{"formula": "ordered In0.5Al0.25Ga0.25P0.5As0.5", "sg": "Fmm2, #42", "xc": "optB88-vdW", "mixing energy relative to InGaPAs and InAlPAs in the Pmm2 structure [meV atom⁻¹]": 1.187}